Simulation summary

Compound  Symmetry  Theory  Energy above the rivals' mixture by the RPA [meV per atom]
rhombohedral Sb2Se2S  R-3m  the RPA on the rivals' mixture (on r²SCAN's orbitals)  36
hexagonal BiCuCa  P63/mmc  the RPA on the rivals' mixture (on r²SCAN's orbitals)  -25
InSn3Te4  P4/mmm  the RPA on the rivals' mixture (on r²SCAN's orbitals)  26
Hf5CN4  R-3m  the RPA on the rivals' mixture (on r²SCAN's orbitals)  23
Ag2HgSiTe2Se2  C2  the RPA on the rivals' mixture (on r²SCAN's orbitals)  65
monoclinic HgCa2Se3  Cc  the RPA on the rivals' mixture (on r²SCAN's orbitals)  270
orthorhombic Ni4Sr3Ge4  Immm  the RPA on the rivals' mixture (on r²SCAN's orbitals)  29
HfB12  Fm-3m  the RPA on the rivals' mixture (on r²SCAN's orbitals)  60